Task: estimate the MS0 result for SrMn2As2 [P-3m1] (on the lattice of SrMn2P2) (remark: doubtful: the cells may be in different spin or electronic states, so their differences needn't come from the stated change).
Answer: density of states within about 0.2 eV of the Fermi level 0.566 states/eV per atom and spin polarisation near the Fermi level -5.84 %

Task: estimate the HSE06 result for Ti₂Ru₃Ga [P4/mmm] (remark: doubtful).
Answer: density of states within about 0.2 eV of the Fermi level 0.336 states/eV per atom

Q: What does r2SCAN+rVV10 give for Co₅SbTe₂ [I4/mmm]?
A: The density of states within about 0.2 eV of the Fermi level is 0.649 states/eV per atom, the shear modulus (Hill average) is 39.08 GPa, the Young's modulus (Hill average) is 95.08 GPa, the elastic constant C11 is 180.4 GPa, the elastic constant C12 is 24.93 GPa and the elastic constant C13 is 28.93 GPa.

Q: What does HSE06 give for Mg₃Pt₂Au [P4/mmm]?
A: The density of states within about 0.2 eV of the Fermi level is 0.211 states/eV per atom.